Simulation summary

LAK on r2SCAN geometries run on amorphous InGaZnO4 of low density (5.53 g/cm³), Ga atom (bonded to 4 O at 1.80 to 1.93 Å), defect-free, quenched sample 6 (remark: such values missed their lab check; a learned potential made the glass) finished: NQCC C_Q for Ga-71 = 23.3 MHz